At the HSE12 level, CuGa$_{7}$ (Fm$\bar{3}$m) (lattice fixed to that of AgGa$_{7}$) (remark: without LO-TO splitting) shows a highest phonon wavenumber at q = 0 (without LO–TO splitting) of 162 cm^-1.

At the PBEsol level, chalcopyrite MgSiAs$_{2}$ (under +5.4% shear between [001] and [100]) shows an E$_{strain}$ of 8.735 meV atom⁻¹ and a shearing stress (τ) of 2.226 GPa.